Computed values

Task: estimate the r2SCAN meta-GGA result for Co at the Σ9 (114)[1-10] symmetric tilt grain boundary in bcc W (substitutional at W site, 2.35 solute atoms/nm²) (remark: the functionals differ on the solute's moment).
Answer: μ(Co solute) 1.20 μ_B